crystal  symmetry  method  remark  hole mass (harmonic mean over directions) [m_e]
orthorhombic barium zirconium titanium oxide Ba3ZrTi2O9  Amm2  r²SCAN  doubtful  1.449